tetragonal AgPtRhNb in I-4m2, No. 119 / SevenNet-0 (machine-learned potential) / bulk modulus: 208 GPa
cubic ordered Mg0.5Zn0.5InF3 in Fm-3m, No. 225 / DFT (r2SCAN) (remark: without LO-TO splitting) / highest zone-center phonon: 464 cm-1
orthorhombic ordered Sc0.75In0.25N in Pmmm, No. 47, -1.2% isotropic strain within the (010) plane / PBEsol on HSE06 bands + spin-orbit coupling / electron mobility at 300 K (mean over directions): 408.1 cm²/(V s) / electron mobility at 300 K (in the strained plane, on average): 552.5 cm²/(V s) / electron mobility at 300 K (normal to the strained plane): 119.2 cm²/(V s)
tetragonal KS8 in I-4m2, No. 119 / SevenNet-0 (machine-learned potential) (remark: doubtful: it relaxed to a cell whose proportions differ from the given one's by over 8%) / formation energy: -0.20 eV/atom
YSc4 in I4/mmm / DFT (PBEsol) / lowest optical phonon at the zone centre (negative if imaginary): 79.24 cm⁻¹
MnGaGe in P4/nmm, -3.6% biaxial strain in the (100) plane, other dimensions held / DFT (r2SCAN) / lowest optical phonon at the zone centre (negative if imaginary): 91.35 cm⁻¹
tetragonal Zn4Au3Pd in P4/mmm, No. 123 / hybrid DFT (HSE06) / lowest optical phonon at the zone centre (negative if imaginary): 46.38 cm⁻¹
orthorhombic ordered GaP0.5As0.25Sb0.25 in Pmm2, No. 25, same cell size and shape as Al4P2AsSb / DFT (PBEsol) (remark: doubtful: the gap is so narrow that the bands may be inverted) / electron effective mass: 0.04 m_e